DFT results

Compound; Symmetry; Functional; Result
Ba3Al3N5; P-1; r²SCAN; compression modulus 102 GPa
MnNi12Sn3; P4/mmm; r²SCAN; "Mn 3d PDOS at E_F (states/eV/Mn atom) 0.21; Ni 3d PDOS at E_F (states/eV/Ni atom) 0.73; Sn 5s PDOS at E_F (states/eV/Sn atom) 0.048; Sn 5p PDOS at E_F (states/eV/Sn atom) 0.18"
LiInTeS; Cc; r²SCAN+rVV10; "occupation n_5s per In atom 1.0; occupied In 5s band centre relative to the VBM -5.88 eV; occupation n_5p per In atom 1.6; occupation n_5s per Te atom 1.7; occupied Te 5s band centre relative to the VBM -10.24 eV; occupation n_5p per Te atom 4.6"
Zr10RhSnSb4; I422; r²SCAN; "Sb quadrupolar coupling magnitude 161 MHz; highest NQR transition frequency for Sb 43.9 MHz"
ZrPdP; P-62m; r²SCAN; ΔH_f -1.14 eV per atom
GdBrF2; R-3m; r²SCAN+rVV10; "occupation n_5d per Gd atom 1.1; occupied Gd 5d band centre relative to the VBM -3.70 eV; occupation n_4f per Gd atom 7.1; occupied Gd 4f band centre relative to the VBM -3.44 eV; occupation n_4p per Br atom 5.4; occupied Br 4p band centre relative to the VBM -0.89 eV"
CrNbTe5; P21/m; r²SCAN+rVV10; "average QTAIM atomic volume of Cr 12.1 Å^3; average QTAIM atomic volume of Nb 15.0 Å^3; average QTAIM atomic volume of Te 33.2 Å^3"
PrSbO4; P21/c; r²SCAN; "V_zz at the Sb nucleus 7.39 ×10²¹ V/m²; EFG asymmetry parameter η at the Sb site 0.15; Sb quadrupolar coupling magnitude 97.0 MHz; highest NQR transition frequency for Sb 29.0 MHz"
Na2BaMg(PO4)2; P-3m1; r²SCAN; compression modulus 90 GPa
CsRbCdBr4; P21/m; HSE; calculated band gap 4.39 eV
VNiZn2; P4/mmm; r²SCAN; volume 12.8 A^3/atom
ThP7; P212121; r²SCAN; "Th 6d PDOS at E_F (states/eV/Th atom) 0.076; Th 5f PDOS at E_F (states/eV/Th atom) 0.10; P 3p PDOS at E_F (states/eV/P atom) 0.084"